Calculated properties

crystal; symmetry; case; theory; remark; result
monoclinic In₄AlBPAs₅; Cm; -; GGA-PBEsol; -; volume 24 Å3/atom
monoclinic HfWTi₂O₈; Cm; -; r²SCAN; -; formation enthalpy -3.0 eV/atom
Li7SbO6; R3; +3.6% shear strain between [1-100] and [11-20]; GGA-PBEsol; -; "average nearest-neighbor distance 1.917 angstrom; minimum distance from O to its nearest neighbors 1.836 angstrom; d_max from O to its first coordination shell 2.099 angstrom"
indium(II) sulfide; -; 2D form, +6% in-plane biaxial strain; GGA-PBEsol; -; "E(ε) − E(0) 50.71 meV/atom; average in-plane stress (tensile positive) 3.764 N/m"
triclinic Zr₂N₂O; P1; uniaxial strain ε = -3% along [001]; GGA-PBE; -; "d_max from Zr to its first coordination shell 2.513 angstrom; mean lateral strain ε_lat 0.734 %"
V8CN; P4/mmm; at 6 GPa; GGA-PBEsol; -; near-Fermi-level density of states (DOS, window half-width ≈ 0.2 eV) 1.245 states/eV per atom
trigonal Ge₃S₄Se₂; P-3m1; -; DFT-LDA; doubtful: it includes the strain energy of another functional's geometry; formation enthalpy -0.2 eV/atom
Pt3Cd3Sn2; Pm; -3% biaxial strain in the (001) plane; GGA-PBEsol; doubtful; E(ε) − E(0) 10.90 meV/atom